Calculated properties

PBEsol on HSE06 geometries predicts that Mg on Hf's site next to a vacancy of O in HfZrO4 in Pc (polar orthorhombic phase, Hf and Zr in alternate (001) planes, charge -1, spin 1/2, on the O site with 2 Hf and 1 Zr at a mean 2.11 Å, about C1 symmetry, nucleus: Zr with 7 O at 2.04 to 2.28 Å, 3.54 Å from the atom with the most spin) (remark: the isotropic part is numerically unsure by about 3 MHz; the isotropic part lacks core polarization) has an isotropic ⁹¹Zr hyperfine coupling a of -13.9 MHz.
HSE predicts that the (Ga_Zr + N_O) complex in monoclinic ZrO2 (charge +1, spin 1/2, on the O site with 3 Zr at a mean 2.09 Å, about C1 symmetry, nucleus: Zr with 7 O at 2.01 to 2.38 Å and 1 N at 2.95 Å, 2.95 Å from the atom with the most spin) (remark: this charge is never the stable one; the isotropic part is numerically unsure by about 3 MHz; the isotropic part lacks core polarization) has an isotropic ⁹¹Zr hyperfine coupling a of -4.46 MHz.